With PBE, we obtain for trigonal Sb2AlP2As [P3m1] (remark: without LO-TO splitting) an ω_max(Γ) of 482 cm^-1.

With SCAN, we obtain for monoclinic PtNi3GeSi3 [Pm] a density of states N(E) averaged over approximately EF ± 0.2 eV of 0.270 states/eV per atom.

With PBE, we obtain for trigonal MnZn5O6 [P3m1] (+3% strain applied along the [11-20] axis) an average Poisson strain of -1.112 %.

Calculations on cubic La2FeZrS6 [Fm-3m] with MACE-MPA-0 (machine-learned potential) yield a V/N of 21.6 Å^3/atom.

Calculations on orthorhombic TiTaSi4 [F222] (at p = 12 GPa) with PBE yield a cell length a of 4.711 Å, a lattice parameter b of 8.106 Å, a unit cell dimension c of 8.492 Å, a D_calc of 6.988 g/cm³, an average distance from each atom to its closest neighbor of 2.505 Å and a shortest center-to-vertex distance in the Ti coordination polyhedron of 2.531 Å.

With LDA, we obtain for orthorhombic Hf3SnO8 [Amm2] (+1.2% isotropic strain within the (001) plane) a strain energy of 5.357 meV/atom and an average in-plane stress (tensile positive) of 6.965 GPa.

Calculations on MoN [P63/mmc] (-1% biaxial strain in the (0001) plane) with LDA yield a cell length a of 2.790 Å, a unit cell dimension c of 11.29 Å, a D_calc of 9.596 g/cm³, an average distance from each atom to its closest neighbor of 2.127 Å, a shortest center-to-vertex distance in the Mo coordination polyhedron of 2.111 Å and a maximum first-shell Mo–neighbour separation r_max of 2.172 Å. When unstrained MoN (phase not stated) is measured, the density is 9.18 g/cm³.

With PET-OMat-S (machine-learned potential), we obtain for orthorhombic AgCuS [Cmcm] ((001) biaxial strain, ε∥ = +3%, ε⊥ = 0) a lowest zone-center optical phonon frequency (negative if imaginary) of 37.83 cm^-1.